Task: estimate the LAK on r2SCAN geometries result for an O atom (bonded to 1 Ga and 3 Zn; 2.77 Å from the defect) at an O vacancy (charge 0; the missing O was bonded to 2 Ga and 1 Zn; nearest metals Ga at 1.5 Å, Ga at 1.5 Å, Zn at 2.1 Å, Zn at 3.0 Å and Zn at 3.4 Å) in gallium zinc oxide (amorphous, 1 Ga per 5 Zn) (remark: such values missed their lab check; a learned potential made the glass).
Answer: ¹⁷O C_Q 4.22 MHz

Task: estimate the LAK on r2SCAN geometries result for an O atom (bonded to 2 In and 2 Ga; 2.79 Å from the defect) at interstitial H (charge +1; as a hydroxyl; nearest metals Ga at 2.4 Å, In at 2.6 Å, Ga at 2.7 Å, Ga at 2.7 Å and In at 3.2 Å) in In-Ga-Zn oxide (amorphous, 3:2:1 metal atomic ratio) (remark: such values missed their lab check; a learned potential made the glass).
Answer: ¹⁷O C_Q 3.24 MHz

Q: What does r2SCAN give for an O atom (bonded to 1 In and 3 Zn; 2.66 Å from the defect) at interstitial H (charge +1; as a hydroxyl; nearest metals Ga at 2.5 Å, In at 2.7 Å, Zn at 2.7 Å, Zn at 2.7 Å and Zn at 2.9 Å) in In-Ga-Zn oxide (amorphous, 1:1:2 metal atomic ratio) (remark: such values missed their lab check; a learned potential made the glass)?
A: The ¹⁷O C_Q is -2.74 MHz and the asymmetry η_Q of the quadrupole coupling tensor is 0.46.

Task: estimate the HSE06 on r2SCAN geometries result for an O atom (bonded to 2 In and 2 Zn; 2.97 Å from the defect) at interstitial H (charge -1; as a hydroxyl; nearest metals In at 2.5 Å, In at 2.6 Å, Zn at 2.6 Å, Zn at 2.7 Å and Zn at 2.7 Å) in amorphous In-Ga-Zn oxide (In:Ga:Zn = 3:1:2) (remark: such values missed their lab check; a learned potential made the glass; metals trap two of the electrons, and in HSE06 such forms are almost never as stable as charge +1; includes a lasting rearrangement of the glass).
Answer: ¹⁷O C_Q -2.85 MHz

Q: What does LAK on r2SCAN geometries give for an O atom (bonded to 1 In and 3 Zn; 2.53 Å from the defect) at interstitial H (charge -1; as H on metal; nearest metals Zn at 1.6 Å, Zn at 1.7 Å, Zn at 2.0 Å, Zn at 2.6 Å and Zn at 3.4 Å) in amorphous In-Zn oxide (In:Zn = 1:3) (remark: such values missed their lab check; a learned potential made the glass; usually not the lowest form at this charge)?
A: The ¹⁷O C_Q is -0.73 MHz.

Q: What does HSE06 on r2SCAN geometries give for an O atom (bonded to 2 Ga and 1 Zn; 2.60 Å from the defect) at interstitial H (charge -1; as a hydroxyl; nearest metals Zn at 2.4 Å, Ga at 2.4 Å, Ga at 2.4 Å, Zn at 2.5 Å and Ga at 2.6 Å) in gallium zinc oxide (amorphous, 2 Ga per 1 Zn) (remark: such values missed their lab check; a learned potential made the glass; metals trap two of the electrons; includes a lasting rearrangement of the glass)?
A: The ¹⁷O C_Q is 5.22 MHz.

Task: estimate the r2SCAN result for an O atom (bonded to 3 In and 1 Zn; 3.31 Å from the defect) at an O vacancy holding one H (charge -1; as H on metal; the missing O was bonded to 2 In and 1 Ga; nearest metals In at 1.9 Å, Ga at 1.9 Å, In at 2.4 Å, Zn at 2.6 Å and Zn at 3.3 Å) in In-Ga-Zn oxide (amorphous, 2:1:3 metal atomic ratio) (remark: such values missed their lab check; a learned potential made the glass; it may ionize in a larger cell; metals trap two of the electrons, and in HSE06 such forms are almost never as stable as charge +1).
Answer: ¹⁷O C_Q 2.47 MHz and asymmetry η_Q of the quadrupole coupling tensor 0.71

Task: estimate the HSE06 on r2SCAN geometries result for an O atom (bonded to 3 Ga; 3.62 Å from the defect) at an O vacancy holding one H (charge +1; as H on metal; the missing O was bonded to 3 Ga; nearest metals Ga at 1.9 Å, Ga at 2.1 Å, Ga at 2.1 Å, Ga at 3.0 Å and Ga at 3.2 Å) in amorphous Ga2O3 (remark: such values missed their lab check; a learned potential made the glass).
Answer: ¹⁷O C_Q 5.32 MHz

Task: estimate the r2SCAN with semicore states result for an O atom (bonded to 1 In, 1 Ga and 2 Zn at 1.90 to 2.18 Å) in In-Ga-Zn oxide (amorphous, 5:1:6 metal atomic ratio) (defect-free, quenched sample 5) (remark: such values missed their lab check; a learned potential made the glass).
Answer: ¹⁷O C_Q 2.67 MHz

Q: What does LAK on r2SCAN geometries give for an O atom (bonded to 3 In and 1 Zn; 3.22 Å from the defect) at an O vacancy holding one H (charge +1; as H on metal; the missing O was bonded to 1 In, 1 Ga and 1 Zn; nearest metals Ga at 1.9 Å, Zn at 1.9 Å, In at 2.2 Å, Ga at 3.5 Å and Ga at 3.5 Å) in amorphous InGaZnO4 quenched at 3 K/ps (remark: such values missed their lab check; a learned potential made the glass)?
A: The ¹⁷O C_Q is 2.66 MHz.

Q: What does LAK on r2SCAN geometries give for an O atom (neighbours Ga at 1.85 Å (which has 3 O), Ga at 1.86 Å (4 O), Ga at 1.97 Å (5 O); 2.76 Å from the defect) at interstitial H (charge -1; as H on metal; nearest metals Ga at 1.6 Å, In at 2.3 Å, Ga at 3.0 Å, In at 3.1 Å and Ga at 3.2 Å) in indium gallium oxide (amorphous, 1 In per 5 Ga) (remark: such values missed their lab check; a learned potential made the glass; usually not the lowest form at this charge)?
A: The ¹⁷O C_Q is 4.38 MHz and the asymmetry η_Q of the quadrupole coupling tensor is 0.33.

Q: What does r2SCAN with semicore states give for an O atom (bonded to 2 Ga and 1 Zn at 1.82 to 1.99 Å) in gallium zinc oxide (amorphous, 1 Ga per 1 Zn) (defect-free, quenched sample 8) (remark: such values missed their lab check; a learned potential made the glass; the sign means little, as η is near 1)?
A: The ¹⁷O C_Q is 3.67 MHz.

Q: What does r2SCAN give for an O atom (bonded to 4 In; 3.11 Å from the defect) at an O vacancy with one H 2.6 Å away (charge -1; as H on metal; the missing O was bonded to 3 In; the metals nearest to the vacant site are In at 1.7 Å, In at 1.8 Å, In at 2.3 Å, In at 3.1 Å and Ga at 3.4 Å) in In-Ga-Zn oxide (amorphous, 2:1:1 metal atomic ratio) (remark: such values missed their lab check; a learned potential made the glass; it may ionize in a larger cell; metals trap two of the electrons, and in HSE06 such forms are almost never as stable as charge +1)?
A: The ¹⁷O C_Q is 2.78 MHz and the asymmetry η_Q of the quadrupole coupling tensor is 0.81.

Task: estimate the r2SCAN result for an O atom (bonded to 4 Zn; 3.04 Å from the defect) at an O vacancy holding one H (charge +1; as H on metal; the missing O was bonded to 4 Zn; nearest metals Zn at 1.9 Å, Zn at 2.0 Å, Zn at 2.2 Å, Zn at 2.3 Å and Zn at 2.7 Å) in indium zinc oxide (amorphous, 1 In per 5 Zn) (remark: such values missed their lab check; a learned potential made the glass).
Answer: ¹⁷O C_Q -3.63 MHz and asymmetry η_Q of the quadrupole coupling tensor 0.59

Q: What does r2SCAN give for an O atom (bonded to 2 In and 1 Ga; 3.65 Å from the defect) at interstitial H (charge -1; as a hydroxyl; nearest metals Ga at 2.3 Å, In at 2.6 Å, In at 2.7 Å, Ga at 2.7 Å and Ga at 2.7 Å) in amorphous In-Ga oxide (In:Ga = 1:1) (remark: such values missed their lab check; a learned potential made the glass; metals trap two of the electrons, and in HSE06 such forms are almost never as stable as charge +1; includes a lasting rearrangement of the glass)?
A: The ¹⁷O C_Q is 3.49 MHz and the asymmetry η_Q of the quadrupole coupling tensor is 0.66.

Task: estimate the r2SCAN with semicore states result for an O atom (bonded to 1 Ga and 3 Zn at 1.88 to 2.07 Å) in gallium zinc oxide (amorphous, 1 Ga per 2 Zn) (defect-free, quenched sample 7) (remark: such values missed their lab check; a learned potential made the glass).
Answer: ¹⁷O C_Q -2.46 MHz

Task: estimate the LAK on r2SCAN geometries result for an O atom (bonded to 1 Ga and 2 Zn at 1.80 to 1.95 Å) in amorphous Ga-Zn oxide (Ga:Zn = 5:1) (defect-free, quenched sample 5) (remark: such values missed their lab check; a learned potential made the glass).
Answer: ¹⁷O C_Q 4.88 MHz

Q: What does LAK on r2SCAN geometries give for an O atom (bonded to 2 Ga and 1 Zn; 2.84 Å from the defect) at an O vacancy (charge +2; the missing O was bonded to 1 Ga and 3 Zn; nearest metals Zn at 2.2 Å, Ga at 2.3 Å, Zn at 2.5 Å, Zn at 2.6 Å and Ga at 3.1 Å) in amorphous In-Ga-Zn oxide (In:Ga:Zn = 1:3:6) (remark: such values missed their lab check; a learned potential made the glass; includes a lasting rearrangement of the glass)?
A: The ¹⁷O C_Q is 3.95 MHz.

Task: estimate the r2SCAN result for an O atom (bonded to 1 In, 1 Ga and 1 Zn; 3.31 Å from the defect) at an O vacancy (charge 0; the missing O was bonded to 1 In, 1 Ga and 1 Zn; nearest metals Ga at 1.6 Å, Zn at 1.8 Å, In at 2.5 Å, Zn at 3.2 Å and Ga at 3.3 Å) in In-Ga-Zn oxide (amorphous, 1:2:1 metal atomic ratio) (remark: such values missed their lab check; a learned potential made the glass).
Answer: ¹⁷O C_Q 5.45 MHz and asymmetry η_Q of the quadrupole coupling tensor 0.28

Task: estimate the LAK on r2SCAN geometries result for an O atom (bonded to 2 In and 2 Ga; 2.84 Å from the defect) at interstitial H (charge -1; as H on metal; nearest metals In at 1.8 Å, Ga at 1.9 Å, Ga at 2.6 Å, In at 2.7 Å and Ga at 3.2 Å) in indium gallium oxide (amorphous, 1 In per 2 Ga) (remark: such values missed their lab check; a learned potential made the glass; usually not the lowest form at this charge).
Answer: ¹⁷O C_Q 1.70 MHz

Q: What does LAK on r2SCAN geometries give for an O atom (bonded to 2 In and 1 Ga; 2.81 Å from the defect) at an O vacancy holding one H (charge -1; as H on metal; the missing O was bonded to 2 In, 1 Ga and 1 Zn; nearest metals In at 2.1 Å, Zn at 2.1 Å, Ga at 2.3 Å, In at 2.9 Å and Ga at 3.4 Å) in In-Ga-Zn oxide (amorphous, 2:3:1 metal atomic ratio) (remark: such values missed their lab check; a learned potential made the glass; it may ionize in a larger cell; metals trap two of the electrons, and in HSE06 such forms are almost never as stable as charge +1)?
A: The ¹⁷O C_Q is 4.93 MHz.

Q: What does r2SCAN give for an O atom (bonded to 1 Ga and 3 Zn; 2.64 Å from the defect) at interstitial H (charge -1; as a hydroxyl; nearest metals Zn at 2.4 Å, Zn at 2.4 Å, Zn at 2.4 Å, Ga at 2.6 Å and In at 2.7 Å) in In-Ga-Zn oxide (amorphous, 1:3:2 metal atomic ratio) (remark: such values missed their lab check; a learned potential made the glass; metals trap two of the electrons, and in HSE06 such forms are almost never as stable as charge +1; includes a lasting rearrangement of the glass)?
A: The ¹⁷O C_Q is -1.17 MHz and the asymmetry η_Q of the quadrupole coupling tensor is 0.15.

Task: estimate the HSE06 on r2SCAN geometries result for an O atom (bonded to 3 In and 1 Zn; to 3 In without the defect; 2.66 Å from the defect) at interstitial H (charge -1; as H on metal; nearest metals In at 1.8 Å, In at 1.9 Å, In at 3.0 Å, In at 3.5 Å and Zn at 3.6 Å) in indium zinc oxide (amorphous, 5 In per 1 Zn) (remark: such values missed their lab check; a learned potential made the glass; usually not the lowest form at this charge).
Answer: ¹⁷O C_Q 2.97 MHz

Task: estimate the LAK on r2SCAN geometries result for an O atom (bonded to 3 In; to 4 In without the defect; 2.56 Å from the defect) at an O vacancy holding one H (charge +1; as H on metal; the missing O was bonded to 4 In; nearest metals In at 2.0 Å, In at 2.1 Å, In at 2.2 Å, In at 2.9 Å and In at 3.5 Å) in amorphous In2O3 (a-In2O3) (remark: such values missed their lab check; a learned potential made the glass).
Answer: ¹⁷O C_Q 4.15 MHz

Task: estimate the r2SCAN result for an O atom (bonded to 3 In and 1 Zn; 3.28 Å from the defect) at interstitial H (charge -1; as H on metal; nearest metals In at 1.8 Å, In at 1.9 Å, Zn at 2.9 Å, In at 3.0 Å and In at 3.2 Å) in indium zinc oxide (amorphous, 2 In per 1 Zn) (remark: such values missed their lab check; a learned potential made the glass; usually not the lowest form at this charge).
Answer: ¹⁷O C_Q 2.64 MHz and asymmetry η_Q of the quadrupole coupling tensor 0.50

Q: What does r2SCAN give for an O atom (bonded to 1 In and 2 Zn; 3.03 Å from the defect) at interstitial H (charge -1; as a hydroxyl; nearest metals Zn at 2.5 Å, Zn at 2.5 Å, In at 2.7 Å, Zn at 2.7 Å and Zn at 2.8 Å) in In-Ga-Zn oxide (amorphous, 1:1:4 metal atomic ratio) (remark: such values missed their lab check; a learned potential made the glass; metals trap two of the electrons, and in HSE06 such forms are almost never as stable as charge +1; includes a lasting rearrangement of the glass)?
A: The ¹⁷O C_Q is 4.36 MHz and the asymmetry η_Q of the quadrupole coupling tensor is 0.30.

Q: What does HSE06 on r2SCAN geometries give for an O atom (bonded to 1 In, 2 Ga and 1 Zn; 3.68 Å from the defect) at an O vacancy with one H 3.6 Å away (charge -1; as H on metal; the missing O was bonded to 2 In and 1 Zn; the metals nearest to the vacant site are In at 1.6 Å, In at 2.1 Å, In at 2.2 Å, Zn at 2.6 Å and Zn at 3.1 Å) in In-Ga-Zn oxide (amorphous, 3:1:1 metal atomic ratio) (remark: such values missed their lab check; a learned potential made the glass; it may ionize in a larger cell; metals trap two of the electrons, and in HSE06 such forms are almost never as stable as charge +1)?
A: The ¹⁷O C_Q is -2.52 MHz.

Q: What does HSE06 on r2SCAN geometries give for an O atom (bonded to 4 In; 3.31 Å from the defect) at an O vacancy (charge +2; the missing O was bonded to 2 In and 1 Ga; nearest metals Ga at 2.3 Å, In at 2.5 Å, In at 2.5 Å, Ga at 2.6 Å and In at 2.9 Å) in amorphous In-Ga oxide (In:Ga = 3:1) (remark: such values missed their lab check; a learned potential made the glass)?
A: The ¹⁷O C_Q is -1.88 MHz.

Task: estimate the r2SCAN with semicore states result for an O atom (bonded to 3 In at 2.10 to 2.16 Å) in amorphous In-Zn oxide (In:Zn = 1:1) (defect-free, quenched sample 6) (remark: such values missed their lab check; a learned potential made the glass).
Answer: ¹⁷O C_Q 2.30 MHz

Task: estimate the LAK on r2SCAN geometries result for an O atom (bonded to 1 In, 1 Ga and 2 Zn; 3.36 Å from the defect) at interstitial H (charge +1; as a hydroxyl; nearest metals In at 2.7 Å, Zn at 2.9 Å, In at 3.0 Å, Zn at 3.0 Å and In at 3.0 Å) in In-Ga-Zn oxide (amorphous, 2:2:1 metal atomic ratio) (remark: such values missed their lab check; a learned potential made the glass; includes a lasting rearrangement of the glass).
Answer: ¹⁷O C_Q 3.09 MHz

Q: What does r2SCAN with semicore states give for an O atom (bonded to 3 Ga at 1.84 to 1.88 Å) in amorphous In-Ga-Zn oxide (In:Ga:Zn = 1:4:1) (defect-free, quenched sample 5) (remark: such values missed their lab check; a learned potential made the glass)?
A: The ¹⁷O C_Q is 5.43 MHz.

Q: What does r2SCAN with semicore states give for an O atom (bonded to 3 In and 1 Ga at 1.92 to 2.34 Å) in In-Ga-Zn oxide (amorphous, 4:1:1 metal atomic ratio) (defect-free, quenched sample 6) (remark: such values missed their lab check; a learned potential made the glass; the sign means little, as η is near 1)?
A: The ¹⁷O C_Q is 1.81 MHz.